Relaxed structures from a DFT study of an ordered monolayer of the sulfonic acid C8H18O3S (R-SO3H → RSO3* + H*, R = octyl, H* on a surface anion) on bare rutile SnO2(110)

They can include metastable forms, forms that only their symmetry keeps from distorting, and reference structures, such as a clean host or a free molecule. Many lattices were held, and may come from another functional. Learned potentials proposed many of the starting structures, and made any amorphous part.

A slab (16 C, 36 H, 38 O, 2 S and 16 Sn atoms), relaxed in rev-vdW-DF2 with the first 24 atoms held:
108
Lattice="5.2423 3.6658 0 -3.8451 5.4987 0 0 0 48" pbc="T T F"
O 0.697 4.582 1
O 3.318 6.415 1
Sn -0.614 3.666 2.164
Sn 2.007 5.498 2.164
O 0.594 1.937 2.285
O 3.216 3.77 2.285
O -1.823 5.394 2.286
O 0.799 7.226 2.286
Sn 2.619 1.833 2.57
Sn 5.24 3.666 2.57
O 0.697 4.582 3.616
O 3.318 6.415 3.616
O 2.619 1.833 4.556
O 5.24 3.666 4.556
Sn 0.696 4.582 5.634
Sn 3.317 6.415 5.634
O 0.139 2.589 5.745
O 2.76 4.421 5.745
O -1.367 4.743 5.744
O 1.254 6.576 5.744
Sn 1.308 0.917 5.898
Sn 3.93 2.749 5.898
O 2.619 1.833 7.166
O 5.24 3.666 7.166
O -1.915 2.749 7.777
O 0.694 4.572 7.775
Sn -0.61 3.663 9.119
Sn 2.007 5.495 9.086
O 0.565 1.978 9.204
O 3.188 3.813 9.197
O -1.788 5.347 9.191
O 0.831 7.179 9.175
Sn -1.223 7.33 9.248
Sn 1.399 9.158 9.249
O 3.295 6.412 10.449
O 0.711 4.595 10.455
O -1.201 7.325 11.304
O 1.406 9.127 11.308
O 0.14 2.572 12.422
Sn -1.917 2.747 12.521
Sn 0.701 4.556 12.543
O -1.351 4.74 12.501
Sn -2.527 6.411 12.634
Sn 0.093 8.237 12.632
O 2.752 4.434 12.654
O 1.271 6.536 12.685
O -0.018 0.026 13.917
O -1.203 7.311 13.919
O -1.677 2.938 14.619
O 0.501 4.175 14.674
H 2.614 2.054 14.961
H 1.299 9.054 14.97
S -0.79 3.885 15.435
O -1.457 5.088 15.85
O 2.592 2.505 16.282
O 1.077 8.818 16.334
H 0.279 2.071 16.426
C -0.412 2.832 16.816
H -1.38 2.34 17.006
S 3.705 3.012 17.128
H 0.749 6.384 17.522
H 1.048 4.06 17.85
O 3.278 4.112 17.978
C 0.136 3.491 18.076
C 0.357 7.168 18.191
H 1.043 1.592 18.541
H -0.612 4.186 18.498
H -2.967 4.345 18.728
H -0.569 6.796 18.658
C 0.463 2.368 19.078
C 1.375 7.616 19.235
H -0.473 1.868 19.384
H 2.241 5.663 19.585
H 0.948 8.451 19.819
H 2.174 3.321 19.996
C 1.753 6.464 20.167
C 1.253 2.801 20.313
H 0.828 6.022 20.588
H -1.74 6.328 20.578
H 0.672 3.536 20.902
H -1.663 3.696 20.908
C 1.616 1.607 21.2
C 2.663 6.894 21.316
H 0.692 1.135 21.584
H 3.568 4.958 21.632
H 2.16 7.683 21.91
H -0.382 7.919 21.983
C 3.044 5.73 22.229
C 2.539 1.95 22.371
H 2.122 5.244 22.602
H -0.463 5.471 22.565
H 2.06 2.715 23.013
H -0.403 2.956 23.053
C -0.936 6.229 23.217
C -1.327 2.466 23.418
H -1.859 5.758 23.601
H 4.808 4.186 23.709
H -1.855 3.231 24.021
H 0.933 7.015 24.029
C 4.289 4.953 24.315
C -0.003 6.552 24.384
H 3.364 4.47 24.683
H 0.264 5.644 24.949
H -0.473 7.259 25.087
H 0.855 2.171 25.154
C -0.076 1.691 25.499
H 0.203 0.823 26.116
H -0.597 2.413 26.149

A slab (16 C, 36 H, 38 O, 2 S and 16 Sn atoms), relaxed in rev-vdW-DF2 with the first 24 atoms held:
108
Lattice="-6.4663 3.6658 0 -5.2423 -3.6658 0 0 0 48" pbc="T T F"
O -7.167 -0.917 1
O -4.546 0.916 1
Sn -5.856 0 2.164
Sn -3.235 1.833 2.164
O -4.648 -1.729 2.285
O -9.686 -0.105 2.286
O -2.027 0.104 2.285
O -7.065 1.728 2.286
Sn -2.623 -1.833 2.57
Sn -0.002 0 2.57
O -7.167 -0.917 3.616
O -4.546 0.916 3.616
O -2.624 -1.833 4.556
O -0.003 0 4.556
Sn -7.167 -0.917 5.634
Sn -4.546 0.916 5.634
O -5.103 -1.077 5.745
O -9.231 -0.756 5.744
O -2.482 0.756 5.745
O -6.61 1.077 5.744
Sn -3.934 -2.749 5.898
Sn -1.313 -0.916 5.898
O -2.623 -1.833 7.166
O -0.002 0 7.166
O -7.174 -0.916 7.775
O -4.539 0.916 7.775
Sn -5.853 -0.002 9.085
Sn -3.235 1.83 9.115
O -4.681 -1.69 9.19
O -9.656 -0.156 9.192
O -2.054 0.153 9.182
O -7.028 1.684 9.191
Sn -9.087 1.832 9.239
Sn -6.468 3.663 9.26
O -7.155 -0.901 10.45
O -4.548 0.885 10.458
O -2.623 -1.823 11.277
O -0.013 0.001 11.33
Sn -7.201 -0.885 12.521
O -9.253 -0.77 12.456
O -2.464 0.781 12.514
Sn -4.527 0.902 12.541
Sn -3.927 -2.733 12.628
O -5.151 -1.061 12.691
O -6.579 1.065 12.667
Sn -7.798 2.732 12.656
O -2.658 -1.817 13.9
O -6.403 3.583 13.972
H -5.663 -3.327 14.736
O -7.543 -0.968 14.684
O -4.22 1.107 14.69
H -9.245 1.593 15.217
S -2.938 1.512 15.382
O -1.973 0.426 15.527
O -9.375 1.082 16.179
H -9.482 -0.932 16.897
C -8.669 -1.654 17.016
O -4.472 -0.854 16.995
H -7.104 -0.196 17.304
S -3.589 -1.928 17.406
H -3.833 1.072 17.424
H -6.629 -1.834 17.714
H -1.839 -0.399 17.734
C -7.465 -1.121 17.786
O -10.646 0.665 18.187
H -7.877 1.626 18.248
C -2.192 -1.267 18.311
C -7.765 -0.863 19.268
H -8.622 -0.176 19.376
H -6.191 0.614 19.456
H -8.077 -1.804 19.756
C -2.507 -0.924 19.763
H -3.328 -0.187 19.813
H -6.157 -3.133 19.914
H -5.694 -1.022 19.868
C -6.529 -0.304 19.978
H -2.868 -1.828 20.288
H -6.892 2.571 20.321
C -1.253 -0.372 20.445
C -6.74 0.008 21.46
H -7.577 0.721 21.576
H -5.16 1.484 21.579
C -1.433 -0.06 21.929
H -5.104 -2.249 22.002
H -7.055 -0.909 21.991
H -4.655 -0.146 22.02
C -5.486 0.576 22.127
H -2.258 0.664 22.06
H -11.033 -0.212 22.387
H -1.746 -0.973 22.473
C -5.395 -3.165 22.55
C -5.673 0.917 23.605
H -9.295 -1.289 23.687
H -6.509 1.63 23.709
C -5.505 -2.845 24.04
H -3.956 -1.345 24.023
H -6.349 -2.147 24.205
H -5.986 0.01 24.152
C -4.412 1.497 24.247
H -3.593 0.761 24.255
H -9.857 0.718 24.479
C -4.224 -2.237 24.615
H -0.521 -0.096 24.604
H -4.589 1.809 25.289
C -4.344 -1.863 26.091
H -5.155 -1.133 26.251
H -3.413 -1.416 26.473
H -4.569 -2.748 26.707

A slab (16 C, 36 H, 38 O, 2 S and 16 Sn atoms), relaxed in rev-vdW-DF2 with the first 24 atoms held:
108
Lattice="5.2423 3.6658 0 -3.8451 5.4987 0 0 0 48" pbc="T T F"
O 0.697 4.582 1
O 3.318 6.415 1
Sn -0.614 3.666 2.164
Sn 2.007 5.498 2.164
O 0.594 1.937 2.285
O 3.216 3.77 2.285
O -1.823 5.394 2.286
O 0.799 7.226 2.286
Sn 2.619 1.833 2.57
Sn 5.24 3.666 2.57
O 0.697 4.582 3.616
O 3.318 6.415 3.616
O 2.619 1.833 4.556
O 5.24 3.666 4.556
Sn 0.696 4.582 5.634
Sn 3.317 6.415 5.634
O 0.139 2.589 5.745
O 2.76 4.421 5.745
O -1.367 4.743 5.744
O 1.254 6.576 5.744
Sn 1.308 0.917 5.898
Sn 3.93 2.749 5.898
O 2.619 1.833 7.166
O 5.24 3.666 7.166
O 0.696 4.596 7.77
O 3.305 6.416 7.771
Sn -0.62 3.667 9.075
Sn 2.005 5.504 9.11
Sn -0.007 0.009 9.242
O 0.564 1.99 9.163
O 3.175 3.816 9.187
O -1.792 5.352 9.192
O 0.825 7.185 9.206
Sn 2.614 1.835 9.268
O 0.681 4.564 10.433
O -1.901 2.748 10.451
O -0.012 0.059 11.278
O 2.591 1.847 11.347
O 1.243 6.596 12.42
O 2.724 4.44 12.522
Sn 0.667 4.617 12.488
Sn 3.292 6.427 12.538
Sn 3.957 2.795 12.647
O -1.374 4.736 12.634
Sn 1.276 0.926 12.669
O 0.107 2.643 12.713
O 0.001 0.014 13.942
O -1.162 7.296 13.98
O 0.807 4.872 14.618
O 2.904 6.237 14.698
H 2.416 2.352 14.761
H 0.135 0.735 15.222
S 2.086 5.165 15.375
O 2.837 3.948 15.639
O 0.455 1.425 15.964
H 0.85 6.691 16.641
C 1.523 5.862 16.914
O -2.376 4.904 16.973
H -0.063 4.446 17.25
S 0.994 0.741 17.269
H 2.428 6.293 17.371
H 4.054 3.679 17.708
H 1.521 3.912 17.844
C 0.854 4.783 17.76
O 1.92 1.67 17.882
C 4.769 4.29 18.283
H -0.863 1.654 18.355
H -0.154 6.175 19.091
C 0.495 5.285 19.163
H -1.119 3.878 19.388
H 1.68 8.206 19.549
C 5.048 3.697 19.66
H 1.415 5.593 19.7
H 3.044 2.915 19.884
H 0.434 3.3 20.023
C -0.221 4.191 19.958
H 0.517 0.676 20.208
C 3.744 3.558 20.451
H 3.261 4.551 20.53
H -1.307 5.497 21.3
C -0.645 4.612 21.364
H 2.995 6.835 21.548
H 0.6 7.502 21.786
C 3.94 2.986 21.854
H 0.245 4.936 21.938
H 1.939 2.188 22.016
C -1.359 3.495 22.127
H -0.694 2.611 22.187
H 4.619 3.645 22.431
C 2.62 2.832 22.608
H 2.123 3.819 22.673
C -1.798 3.893 23.536
H -2.471 4.768 23.473
H 1.843 6.091 23.744
H -0.596 6.75 23.944
C 2.769 2.246 24.011
H 0.734 1.532 24.116
H -0.914 4.228 24.11
C 2.744 6.426 24.287
H 3.409 5.553 24.398
H 3.457 2.878 24.607
C 1.434 2.116 24.745
H 0.981 3.12 24.85
H 2.426 6.739 25.295
H -1.869 5.941 26.033
C 1.558 1.459 26.118
H 0.581 1.381 26.62
H 2.227 2.039 26.775

A slab (16 C, 36 H, 54 O, 2 S and 24 Sn atoms), relaxed in rev-vdW-DF2 with the first 36 atoms held:
132
Lattice="7.8635 5.4987 0 -3.8451 5.4987 0 0 0 48" pbc="T T F"
O 0.697 4.582 1
O 3.318 6.415 1
O 5.939 8.248 1
Sn -0.614 3.666 2.164
Sn 2.007 5.498 2.164
Sn 4.628 7.331 2.164
O 0.594 1.937 2.285
O 3.216 3.77 2.285
O -1.823 5.394 2.286
O 5.837 5.603 2.285
O 0.799 7.226 2.286
O 3.42 9.059 2.286
Sn 2.619 1.833 2.57
Sn 5.24 3.666 2.57
Sn 7.861 5.499 2.57
O 0.697 4.582 3.616
O 3.318 6.415 3.616
O 5.939 8.248 3.616
O 2.619 1.833 4.556
O 5.24 3.666 4.556
O 7.861 5.499 4.556
Sn 0.696 4.582 5.634
Sn 3.317 6.415 5.634
Sn 5.939 8.248 5.634
O 0.139 2.589 5.745
O 2.76 4.421 5.745
O -1.367 4.743 5.744
O 5.381 6.254 5.745
O 1.254 6.576 5.744
O 3.875 8.409 5.744
Sn 1.308 0.917 5.898
Sn 3.929 2.749 5.898
Sn 6.551 4.582 5.898
O 2.619 1.833 7.166
O 5.24 3.666 7.166
O 7.861 5.499 7.166
O 0.692 4.577 7.769
O 3.325 6.418 7.767
O 5.939 8.246 7.776
Sn -0.62 3.661 9.106
Sn 2.005 5.498 9.08
Sn 4.634 7.338 9.089
O 0.556 1.981 9.175
O 3.187 3.819 9.186
O -1.798 5.339 9.164
O 5.808 5.648 9.222
O 0.838 7.186 9.173
Sn -1.226 7.326 9.241
O 3.45 9.02 9.219
Sn 0.002 0.004 9.266
Sn 5.238 3.665 9.258
O 0.683 4.593 10.43
O 3.325 6.432 10.421
O 5.925 8.246 10.474
O -3.813 5.504 11.344
O -1.226 7.286 11.262
O 1.395 9.149 11.342
O 2.77 4.421 12.432
O 0.144 2.603 12.536
Sn 0.707 4.578 12.501
Sn 3.316 6.394 12.47
O 1.271 6.568 12.485
Sn -1.903 2.73 12.567
O -1.346 4.713 12.645
O 5.36 6.241 12.642
Sn 2.72 10.07 12.613
Sn -2.485 6.441 12.715
Sn 0.033 8.204 12.65
O 3.891 8.37 12.686
O 2.624 1.866 13.961
O 5.229 3.675 14.012
O 7.8 5.54 13.979
O 1.015 4.736 14.635
O 3.066 6.192 14.605
O -1.613 2.676 14.67
H 1.751 8.585 14.714
H 4.211 10.407 14.744
S 1.902 5.652 15.429
O 4.26 9.191 15.711
H 4.873 6.401 16.037
S 5.594 8.602 15.975
H 3.589 4.191 16.05
O 1.202 6.742 16.069
H 1.617 2.759 16.404
C 2.727 4.589 16.61
H -0.528 0.831 16.785
O -1.38 3.925 16.76
C 5.287 7.059 16.815
C 1.917 3.447 17.213
H 5.871 4.395 17.231
H 3.095 5.287 17.38
C 6.503 6.443 17.5
H 4.491 7.292 17.542
H 0.998 3.818 17.695
H -0.035 8.043 17.722
H -1.768 6.233 17.851
C 6.105 5.077 18.07
C 2.836 2.726 18.21
H -1.008 1.616 18.302
H 4.263 9.829 18.411
H 2.609 7.911 18.547
H 5.168 5.185 18.651
C -1.534 6.882 18.715
H 0.432 6.054 19.009
C 3.309 9.914 18.96
H 3.039 3.393 19.072
H 1.369 1.526 19.278
H -1.235 4.178 19.295
C 2.845 8.535 19.434
C -0.498 6.183 19.599
H 3.152 5.814 19.843
H 4.821 7.718 19.807
H 3.517 10.558 19.837
H 1.885 8.639 19.977
C -0.937 4.823 20.142
H 1.054 4.003 20.318
C 3.847 7.805 20.327
H -0.23 6.847 20.446
H -0.575 2.086 20.671
C 3.367 6.415 20.749
H -1.839 4.948 20.772
C 0.156 4.122 20.953
H 5.336 5.547 21.125
H 4.048 8.414 21.229
H 2.4 6.51 21.274
C -0.274 2.758 21.492
C 4.365 5.67 21.634
H 0.464 4.772 21.794
H 3.997 4.667 21.904
H 0.54 2.263 22.046
H -1.136 2.851 22.172
H 4.552 6.222 22.569

A slab (16 C, 36 H, 54 O, 2 S and 24 Sn atoms), relaxed in rev-vdW-DF2 with the first 36 atoms held:
132
Lattice="-9.0874 1.8329 0 1.2239 -7.3316 0 0 0 48" pbc="T T F"
O -0.701 -4.583 1
O -7.167 -0.917 1
O -4.546 0.916 1
Sn -2.011 -5.499 2.164
Sn 0.61 -3.666 2.164
Sn -5.856 0 2.164
O -5.841 -5.604 2.286
O -3.22 -3.771 2.286
O -7.269 -3.562 2.285
O -0.599 -1.938 2.286
O -4.648 -1.729 2.285
O -2.027 0.104 2.285
Sn -5.245 -3.666 2.57
Sn -2.623 -1.833 2.57
Sn -0.002 0 2.57
O -0.701 -4.583 3.616
O -7.167 -0.917 3.616
O -4.546 0.916 3.616
O -5.245 -3.666 4.556
O -2.624 -1.833 4.556
O -0.003 0 4.556
Sn -0.701 -4.582 5.634
Sn -7.167 -0.917 5.634
Sn -4.546 0.916 5.634
O -1.258 -6.576 5.745
O -2.765 -4.422 5.744
O -7.725 -2.91 5.745
O -0.144 -2.589 5.744
O -5.103 -1.077 5.745
O -6.61 1.077 5.744
Sn -6.555 -4.582 5.898
Sn -3.934 -2.749 5.898
Sn -1.313 -0.916 5.898
O -5.245 -3.666 7.166
O -2.623 -1.833 7.166
O -0.002 0 7.166
O -3.323 -6.412 7.776
O -0.698 -4.59 7.768
O -7.165 -0.911 7.768
Sn -2.014 -5.502 9.102
Sn 0.609 -3.664 9.082
Sn -5.85 0.003 9.093
O -5.809 -5.644 9.224
O -3.189 -3.822 9.169
O -7.297 -3.517 9.22
O -0.562 -1.98 9.172
Sn -2.623 -1.835 9.245
O -4.683 -1.683 9.165
O -2.055 0.153 9.182
Sn -5.237 -3.662 9.257
Sn -0.005 -0.002 9.258
O -0.711 -4.568 10.429
O -7.158 -0.91 10.429
O -4.548 0.908 10.47
O -5.186 -3.663 11.328
O -2.651 -1.823 11.273
O -0.007 -0.04 11.335
O -1.222 -6.541 12.538
Sn -0.699 -4.567 12.497
O -7.721 -2.931 12.475
O -0.125 -2.593 12.473
Sn -7.17 -0.939 12.487
Sn -6.535 -4.594 12.577
O -2.75 -4.46 12.633
O -5.14 -1.081 12.631
Sn -4.513 0.883 12.56
Sn -3.886 -2.731 12.709
Sn -1.361 -0.949 12.675
O -6.589 1.047 12.685
O -7.857 -5.469 14.001
O -5.322 -3.616 13.975
O -2.601 -1.845 13.96
O -0.392 -4.431 14.63
O -7.472 -1.083 14.63
O -4.218 0.814 14.647
H -5.019 -4.255 14.723
H -8.71 1.303 14.721
S 0.486 -3.529 15.454
O -4.88 -5.378 15.752
H -6.951 -3.248 15.917
S -3.564 -6.03 15.969
H -5.711 -0.813 16.132
O -0.226 -2.5 16.17
H -0.004 -6.309 16.521
C -7.728 -2.796 16.557
H -3.216 -1.175 16.561
O -2.598 -5.245 16.695
C -5.14 -0.205 16.849
C 0.535 -5.699 17.265
H -4.792 -2.918 17.299
H -7.237 -2.119 17.275
H -6.796 -5.115 17.398
C -3.916 -0.942 17.384
H -5.813 0.105 17.668
H -0.23 -5.236 17.91
C -7.583 -4.736 18.078
C -4.384 -2.233 18.066
H -0.907 -1.046 18.056
H -3.386 -0.295 18.104
H -2.491 -3.264 18.18
H -5.223 -1.993 18.75
H -7.625 0.27 18.721
H -4.411 -4.829 18.754
H -7.059 -4.104 18.821
C -0.36 -0.429 18.788
C -3.312 -2.977 18.858
H -0.343 -3.172 19.387
H -2.065 -5.378 19.497
C -3.89 -4.228 19.524
H -1.099 -0.076 19.532
C -8.383 0.549 19.479
H -2.884 -2.309 19.627
H -7.023 -1.79 19.994
H -5.149 0.36 20.002
C 0.189 -2.561 20.14
C -2.855 -5.107 20.224
H -7.847 1.164 20.228
H -4.67 -3.929 20.254
H 0.304 -5.326 20.668
C -3.458 -6.383 20.814
C -7.778 -1.558 20.771
H -0.562 -2.308 20.913
H -2.844 -0.226 20.888
H -2.356 -4.53 21.026
C -8.264 -2.86 21.406
H -4.283 -6.113 21.499
H -7.25 -0.948 21.527
C -3.667 0.078 21.555
H -7.428 -3.446 21.823
H -4.131 -0.84 21.949
H 0.113 -4.494 22.225
H -3.221 0.623 22.403

A slab (16 C, 36 H, 54 O, 2 S and 24 Sn atoms), relaxed in rev-vdW-DF2 with the first 36 atoms held:
132
Lattice="-9.0874 1.8329 0 1.2239 -7.3316 0 0 0 48" pbc="T T F"
O -0.701 -4.583 1
O -7.167 -0.917 1
O -4.546 0.916 1
Sn -2.011 -5.499 2.164
Sn 0.61 -3.666 2.164
Sn -5.856 0 2.164
O -5.841 -5.604 2.286
O -3.22 -3.771 2.286
O -7.269 -3.562 2.285
O -0.599 -1.938 2.286
O -4.648 -1.729 2.285
O -2.027 0.104 2.285
Sn -5.245 -3.666 2.57
Sn -2.623 -1.833 2.57
Sn -0.002 0 2.57
O -0.701 -4.583 3.616
O -7.167 -0.917 3.616
O -4.546 0.916 3.616
O -5.245 -3.666 4.556
O -2.624 -1.833 4.556
O -0.003 0 4.556
Sn -0.701 -4.582 5.634
Sn -7.167 -0.917 5.634
Sn -4.546 0.916 5.634
O -1.258 -6.576 5.745
O -2.765 -4.422 5.744
O -7.725 -2.91 5.745
O -0.144 -2.589 5.744
O -5.103 -1.077 5.745
O -6.61 1.077 5.744
Sn -6.555 -4.582 5.898
Sn -3.934 -2.749 5.898
Sn -1.313 -0.916 5.898
O -5.245 -3.666 7.166
O -2.623 -1.833 7.166
O -0.002 0 7.166
O -0.687 -4.586 7.77
O -7.163 -0.929 7.774
O -4.541 0.904 7.765
Sn -2.003 -5.499 9.084
O -0.556 -1.982 9.15
Sn -8.472 -1.832 9.102
Sn -5.858 -0.012 9.085
O -5.805 -5.651 9.2
O -3.19 -3.827 9.164
O -7.295 -3.522 9.235
Sn -2.616 -1.84 9.237
O -4.681 -1.692 9.193
O -2.051 0.153 9.189
Sn -5.237 -3.671 9.268
Sn 0.001 -0.008 9.262
O -0.701 -4.553 10.441
O -4.562 0.92 10.411
O -7.175 -0.908 10.468
O -2.575 -1.887 11.258
O -9.045 1.746 11.332
O -5.229 -3.662 11.355
O -1.217 -6.578 12.389
Sn -0.707 -4.597 12.517
O -2.768 -4.47 12.512
O -5.096 -1.09 12.499
Sn -4.501 0.867 12.458
Sn -6.534 -4.618 12.632
O -7.729 -2.943 12.633
Sn -7.139 -0.953 12.556
Sn -3.864 -2.735 12.679
O -0.095 -2.643 12.697
Sn -1.335 -0.963 12.667
O -6.56 1.042 12.698
O -2.617 -1.819 13.945
O 1.184 -7.267 13.978
O -5.222 -3.679 14.017
O -2.962 -6.453 14.567
O -1.044 -4.829 14.669
O -6.869 -1.082 14.659
H -8.827 1.266 14.736
H -4.772 -4.155 14.758
S -2.202 -5.468 15.417
O -8.65 0.206 15.788
H -0.48 -6.863 16.043
O -3.091 -4.494 16.016
S -7.37 -0.509 15.976
H 0.682 -4.395 16.239
H -3.811 -0.901 16.44
C -1.341 -6.482 16.617
H -5.879 -2.973 16.623
O -6.342 0.249 16.649
C -7.779 -1.964 16.918
C -3.344 -0.303 17.24
H -7.509 -4.692 17.343
H -1.577 -1.53 17.332
H -0.975 -5.763 17.369
C -6.577 -2.741 17.446
H -8.407 -1.591 17.744
H -4.153 0.079 17.884
H -3.542 -2.978 17.974
C -2.356 -1.17 18.03
C -7.066 -4.032 18.113
H -5.189 -5.104 18.173
H -6.026 -2.116 18.169
H -1.199 -3.548 18.627
C -2.994 -2.376 18.72
H -8.314 0.664 18.74
H -7.884 -3.781 18.817
H -1.836 -0.551 18.787
C -5.995 -4.815 18.869
H -3.027 -5.116 19.342
C -1.937 -3.248 19.397
H -3.734 -2.036 19.47
H -5.978 0.111 19.506
C -7.804 1.261 19.519
H -5.541 -4.171 19.645
H -0.624 -5.62 19.905
H -7.85 -1.477 20.024
C -2.467 -4.51 20.078
H -1.375 -2.641 20.133
C -6.771 0.385 20.228
H -8.592 1.555 20.242
H -3.627 0.061 20.641
C -1.353 -5.359 20.696
C -7.372 -0.887 20.828
H -3.198 -4.232 20.863
H -5.532 -2.059 20.885
H -6.274 0.969 21.026
C -1.854 -6.64 21.36
H -0.793 -4.75 21.43
H -8.189 -0.612 21.522
C -6.351 -1.757 21.559
H -2.246 0.093 21.765
H -6.811 -2.676 21.957
H -2.542 -6.415 22.192
H -5.897 -1.214 22.404

A slab (8 C, 18 H, 35 O, 1 S and 16 Sn atoms), relaxed in rev-vdW-DF2 with the first 24 atoms held:
78
Lattice="5.2423 3.6658 0 -3.8451 5.4987 0 0 0 48" pbc="T T F"
O 0.697 4.582 1
O 3.318 6.415 1
Sn -0.614 3.666 2.164
Sn 2.007 5.498 2.164
O 0.594 1.937 2.285
O 3.216 3.77 2.285
O -1.823 5.394 2.286
O 0.799 7.226 2.286
Sn 2.619 1.833 2.57
Sn 5.24 3.666 2.57
O 0.697 4.582 3.616
O 3.318 6.415 3.616
O 2.619 1.833 4.556
O 5.24 3.666 4.556
Sn 0.696 4.582 5.634
Sn 3.317 6.415 5.634
O 0.139 2.589 5.745
O 2.76 4.421 5.745
O -1.367 4.743 5.744
O 1.254 6.576 5.744
Sn 1.308 0.917 5.898
Sn 3.93 2.749 5.898
O 2.619 1.833 7.166
O 5.24 3.666 7.166
O 0.697 4.599 7.765
O 3.299 6.421 7.77
O 0.56 1.991 9.149
Sn -0.617 3.671 9.067
Sn 2.001 5.504 9.107
Sn -0.004 0.007 9.237
O 3.175 3.818 9.19
O -1.787 5.356 9.192
O 0.817 7.182 9.22
Sn 2.606 1.84 9.28
O -1.901 2.757 10.443
O 0.687 4.551 10.429
O 0.001 0.054 11.263
O 2.547 1.865 11.372
O 1.23 6.575 12.4
O 2.74 4.446 12.528
Sn 0.695 4.595 12.489
Sn 3.292 6.439 12.515
Sn 3.957 2.787 12.618
Sn 1.246 0.904 12.716
O 0.108 2.642 12.735
O -1.35 4.745 12.655
O 5.192 3.657 13.945
O 2.629 1.86 14.034
O 2.894 6.424 14.629
O 0.924 4.856 14.653
H -0.79 6.805 14.726
H 3.326 3.818 15.524
S 1.913 5.655 15.482
C 2.944 4.475 16.322
H -0.624 2.171 16.38
O 1.209 6.506 16.411
H -3.676 5.32 16.626
H 2.278 3.899 16.985
C 4.107 5.138 17.064
C -0.15 0.393 17.515
H 1.565 1.714 17.608
H -1.414 4.889 17.556
H 3.731 5.724 17.919
C 1.085 0.934 18.234
H 4.578 3.334 18.175
H 0.757 4.238 18.528
C -1.746 5.325 18.519
H -0.025 6.609 18.775
H -2.252 4.506 19.065
H 0.792 1.432 19.178
C -0.521 5.779 19.311
C 0.489 4.65 19.518
H 2.243 5.925 19.727
H 0.005 3.82 20.068
H 2.484 4.267 20.338
C 1.754 5.089 20.255
H -0.838 6.179 20.294
H 1.52 5.434 21.275

A slab (8 C, 18 H, 35 O, 1 S and 16 Sn atoms), relaxed in rev-vdW-DF2 with the first 24 atoms held:
78
Lattice="-6.4663 3.6658 0 -5.2423 -3.6658 0 0 0 48" pbc="T T F"
O -7.167 -0.917 1
O -4.546 0.916 1
Sn -5.856 0 2.164
Sn -3.235 1.833 2.164
O -4.648 -1.729 2.285
O -9.686 -0.105 2.286
O -2.027 0.104 2.285
O -7.065 1.728 2.286
Sn -2.623 -1.833 2.57
Sn -0.002 0 2.57
O -7.167 -0.917 3.616
O -4.546 0.916 3.616
O -2.624 -1.833 4.556
O -0.003 0 4.556
Sn -7.167 -0.917 5.634
Sn -4.546 0.916 5.634
O -5.103 -1.077 5.745
O -9.231 -0.756 5.744
O -2.482 0.756 5.745
O -6.61 1.077 5.744
Sn -3.934 -2.749 5.898
Sn -1.313 -0.916 5.898
O -2.623 -1.833 7.166
O -0.002 0 7.166
O -7.161 -0.933 7.773
O -4.518 0.888 7.771
Sn -5.845 -0.01 9.079
O -7.017 1.677 9.148
Sn -3.226 1.819 9.108
O -4.675 -1.699 9.231
O -9.648 -0.169 9.154
O -2.043 0.144 9.216
Sn -9.075 1.816 9.235
Sn -6.454 3.647 9.273
O -7.166 -0.88 10.442
O -4.574 0.926 10.452
O -9.022 1.747 11.26
O -6.408 3.583 11.359
O -2.462 0.726 12.364
Sn -7.153 -0.95 12.502
Sn -4.502 0.882 12.531
O -5.108 -1.085 12.609
O -9.198 -0.793 12.611
Sn -10.343 0.921 12.65
Sn -7.786 2.69 12.668
O -6.549 1.018 12.771
O -2.638 -1.811 13.93
O -5.249 -3.648 14.022
H -5.745 -2.976 14.555
O -7.148 -1.567 14.63
O -4.216 1.099 14.698
H -8.962 0.256 15.278
S -3.094 1.689 15.516
C -8.856 -0.403 16.158
H -4.212 -2.076 16.334
H -5.699 2.795 16.537
O -2.662 0.801 16.562
H -7.959 -0.064 16.706
C -10.096 -0.37 17.041
C -3.967 -2.559 17.3
H -5.691 -0.464 17.363
H -3.061 -2.032 17.655
H -5.998 -2.894 17.977
H -9.909 -0.904 17.988
C -5.106 -2.324 18.288
C -5.457 -0.837 18.382
H -7.145 1.36 18.386
H -4.561 -0.269 18.7
H -7.52 -1.079 18.99
H -4.821 -2.702 19.289
C -6.62 -0.524 19.321
C -6.938 0.971 19.402
H -6.036 1.512 19.747
H -9.025 0.768 20.001
H -1.87 -1.291 20.332
H -6.389 -0.902 20.335
C -8.113 1.296 20.322
H -7.9 0.985 21.358
